First-principles data

Within vdW-DF-C09, AlB3N4 in Imm2, No. 44 is found to have a calculated minimum direct band gap of 2.838 eV.

Within LDA, ZrMoCl4 in P2/m, No. 10 is found to have a volume of 19 Å³/atom.

Within GGA-PBE, Mg8Pt3Ni3Si2 in R32 is found to have a magnetic moment of 0.0 μB/atom.

Within GFN1-xTB (tight binding), Co3Ni2Si10 in C2/m, No. 12 is found to have a volume of 14 Å³/atom.

TiNbRu2 in Fm-3m (at 15 GPa) was studied in GGA-PBEsol (remark: without LO-TO splitting), where its maximum zone-center phonon frequency (no LO-TO splitting) equals 239 cm⁻¹.

Within GGA-PBE, HfSnO4 in F-43m, No. 216 is found to have a minimum optical phonon frequency ω_min at the Γ point (imaginary modes negative) of 11.58 cm⁻¹ and a one-third of the trace of the high-frequency dielectric tensor of 2.288.

Fe2Pt3Ni3 in Pmm2, No. 25 was studied in GGA-PBEsol, where its formation enthalpy equals -0.1 eV/atom.

ordered Ga1.5Al0.5O3 in R3, No. 146 was studied in PET-OMat-S (machine-learned potential), where its volume equals 10 Å³/atom.

Within GGA-PBE, ScBN2 in R3m, No. 160 is found to have a volume of 10 Å³/atom.

Within HSE06@PBE, CsSbSe2 in P2/c, No. 13 is found to have a calculated minimum direct band gap of 2.174 eV.

As measured, TiAl3 (I4/mmm) has a formation enthalpy of -34 kcal/mol, or -0.369 eV/atom. TiAl3 in C2/m, No. 12 was studied in LDA, where its formation enthalpy equals -0.2 eV/atom.

Within PET-OMat-S (machine-learned potential), PtMoTe4 in P2/m, No. 10 (remark: doubtful: it includes the strain energy of another functional's geometry) is found to have a formation enthalpy of -0.2 eV/atom.

Within r²SCAN, ordered SnGe0.5Si1.5N4 in Pm, No. 6 is found to have a calculated E_g of 2.3 eV.

Co2Pt3Al5 in Cmmm, No. 65 was studied in rev-vdW-DF2, where its magnetic moment equals 0.1 μB/atom.

Within LDA, GaAlNAs in P3m1 (remark: doubtful: differences from other cells or methods may come from unequal k-meshes, smearings or other settings) is found to have a minimum optical phonon frequency ω_min at the Γ point (imaginary modes negative) of 91.52 cm⁻¹.

Within MACE-MPA-0 (machine-learned potential), HfTaO4 in P-4m2, No. 115 is found to have a formation enthalpy of -3.1 eV/atom.